First-principles data

RhCu₃Nb₄ (space group Pmmm, no. 47); HSE06; volume: 15.0 Å³/atom
Sn₂Si₄C₅Ge (space group Pmm2, no. 25), at 5 GPa; PET-OMat-S (machine-learned potential); volume: 13.2 Å³/atom
Li3LaAs2 (space group P-3m1); r2SCAN+D3(BJ); volume: 18.9 Å³/atom
Al₅NiAgBa (space group C2/c, no. 15); r²SCAN; volume: 19.4 Å³/atom